Calculated properties

Q: What does r2SCAN+U give for CaVF6 [C2/m]?
A: The theoretical least direct gap is 1.41 eV.

Task: estimate the HSE06 result for Rb6H4Se [Cmcm].
Answer: theoretical least direct gap 3.11 eV and theoretical band gap with spin-orbit coupling 3.07 eV

Task: estimate the HSE06 result for SrAl2Cm2O7 [I4/mmm, no. 139].
Answer: theoretical least direct gap 4.75 eV and theoretical band gap with spin-orbit coupling 4.45 eV

Task: estimate the HSE06 result for LaPS4 [I4_1/acd, no. 142].
Answer: theoretical least direct gap 3.56 eV and theoretical band gap with spin-orbit coupling 3.53 eV

Task: estimate the HSE06 result for Li2Cd(CO3)2 [R-3, no. 148].
Answer: theoretical least direct gap 6.10 eV and theoretical band gap with spin-orbit coupling 5.21 eV

Task: estimate the r2SCAN result for Cs2KScF6 [Fm-3m, no. 225].
Answer: theoretical least direct gap 7.90 eV

Task: estimate the HSE06 result for Ba4FeIr2O10 [Cmc21].
Answer: theoretical least direct gap 0.58 eV

Q: What does HSE06 give for zinc monosulfide [P6_3mc, no. 186]?
A: The theoretical least direct gap is 3.38 eV and the theoretical band gap with spin-orbit coupling is 3.36 eV.
As measured, ZnS (phase not stated) has a band gap of 3.6 eV (300 K). As measured, ZnS (β, zincblende, F-43m) has a band gap of 3.84 eV.

Task: estimate the HSE06 result for Ba6Y2Ga4O15 [P2/c, no. 13].
Answer: theoretical least direct gap 5.33 eV and theoretical band gap with spin-orbit coupling 5.32 eV

Task: estimate the r2SCAN+U result for Li2SrPuCl8 [P-1, no. 2].
Answer: theoretical least direct gap 1.41 eV and theoretical band gap with spin-orbit coupling 1.52 eV

Task: estimate the HSE06 result for NaAuO2 [Cmcm].
Answer: theoretical least direct gap 3.37 eV, theoretical band gap with spin-orbit coupling 2.87 eV and theoretical least direct gap with spin-orbit coupling 3.42 eV

Q: What does HSE06 give for hexagonal rubidium hexafluorogermanate [P6_3mc, no. 186]?
A: The theoretical least direct gap is 8.73 eV and the theoretical band gap with spin-orbit coupling is 8.72 eV.

Task: estimate the HSE06 result for Rb2K3Br5 [C2/m].
Answer: theoretical least direct gap 5.24 eV, theoretical band gap with spin-orbit coupling 5.12 eV and theoretical least direct gap with spin-orbit coupling 5.12 eV

Task: estimate the r2SCAN+rVV10 result for SrLaO2At [P2_1/m, no. 11].
Answer: theoretical least direct gap 3.62 eV, theoretical band gap with spin-orbit coupling 2.98 eV and theoretical least direct gap with spin-orbit coupling 2.98 eV

Q: What does HSE06 give for KGdGe2O6 [C2/c, no. 15]?
A: The theoretical least direct gap is 5.39 eV.

Task: estimate the GW (G₀W₀@r2SCAN) result for Cs2NbF6 [P-3m1, no. 164].
Answer: theoretical least direct gap 4.29 eV, theoretical band gap with spin-orbit coupling 4.19 eV, quasiparticle weight at valence top 0.81 and quasiparticle weight at conduction bottom 0.80

Q: What does HSE06 give for Rb3NaZn2F8 [P-3m1, no. 164]?
A: The theoretical least direct gap is 7.16 eV and the theoretical band gap with spin-orbit coupling is 7.15 eV.

Task: estimate the HSE06 result for AgBi2F11 [Ibam].
Answer: theoretical least direct gap 0.19 eV, theoretical band gap with spin-orbit coupling 0.16 eV and theoretical least direct gap with spin-orbit coupling 0.16 eV

Task: estimate the HSE06 result for Zn2MoO4(SeO3) [P2_1, no. 4].
Answer: theoretical least direct gap 5.30 eV and theoretical band gap with spin-orbit coupling 5.29 eV

Task: estimate the HSE06 result for La3Cd2Sb3O14 [R-3m, no. 166].
Answer: theoretical least direct gap 3.70 eV, theoretical band gap with spin-orbit coupling 3.69 eV and theoretical least direct gap with spin-orbit coupling 3.69 eV

Task: estimate the HSE06 result for C23H12OS2 [C2, no. 5].
Answer: theoretical least direct gap 1.33 eV and theoretical band gap with spin-orbit coupling 1.29 eV

Q: What does HSE06 give for CdNi2Cl6 [P-31m, no. 162]?
A: The theoretical least direct gap is 4.53 eV.

Task: estimate the r2SCAN result for K2AgClF6 [P-1, no. 2].
Answer: theoretical least direct gap 1.26 eV

Task: estimate the r2SCAN+rVV10 result for RbKCl2 [R-3m, no. 166].
Answer: theoretical least direct gap 5.64 eV